Computed values

r2SCAN+rVV10 gives an individual tantalum atom adsorbed on the (110) surface of copper under an equibiaxial compressive strain of 3% (remark: the adatom is metastable, as it's lower once it enters or rearranges the surface; the adatom is partly embedded, or the surface buckles under it) a d_min(adatom–Cu) at the lowest-energy adsorption site of 2.46 angstrom, a perpendicular height over the clean surface's highest atom, in the most favorable site of 0.72 angstrom, a Bader charge in the ground-state adsorption site of 0.98 e and a size of the adatom's Hirshfeld spin moment at its lowest-energy binding site of 0.50 μB.